{"formula": "MgCuZn2O4", "sg": "Pm, no. 6", "xc": "DFT (PBEsol)", "mean distance between the copper site and the 4 closest atoms [Å]": 1.971}